formula & case & method & remark & result \\
\hline
a vacancy of Ta in amorphous Ta50N32O18 & mean over sites & RPBE on r2SCAN geometries & not checked against measurements; a learned potential made the glass; sites were chosen for an easy hop of the host's atom & energy barrier for a neighboring Ta atom to hop into the vacancy 1.45 eV \\
α-cristobalite SiO₂(101) with single silanols (one OH per surface Si) at 4.9 per nm² & reaction Hf-O-H* + SiMe3(NMe2) → Hf-O-SiMe3* + HNMe2 (next cycle's ligand exchange; following O-H* + HfCl4 → O-HfCl3* + HCl and then O-HfCl3* + H2O → O-HfCl2(OH)* + HCl and then O-HfCl2(OH)* + H2O → O-HfCl(OH)2* + HCl and then O-HfCl(OH)2* + H2O → O-Hf(OH)3* + HCl; the grafted Hf is bonded to one O and one OH of the surface), lateral cell area of 1.63 nm² & r2SCAN+rVV10 & not checked against measurements & adsorption energy before reaction (negative if bound) -1.01 eV; reaction energy ΔE, separated reactants → separated products -1.08 eV; product-complex energy relative to the separated reactants (products adsorbed, not yet desorbed) -1.37 eV; desorption energy of the gaseous product 0.30 eV \\